First-principles data

We ran RPBE//r²SCAN+rVV10 on the reaction NH3(g) → NH2* + H* (dissociative adsorption; NH2 goes to the Ga atom and H to the N atom) at two bonded surface atoms (bare Ga and bare N) on clean GaN(10-10), with one Si atom in the nearest like top site that isn't bonded to the site (1.32 nm² cell) (remark: r2SCAN+rVV10 missed its lab check on barriers; the adsorbed state is at another site) and found that its activation barrier (from the adsorbed state) is 1.05 eV.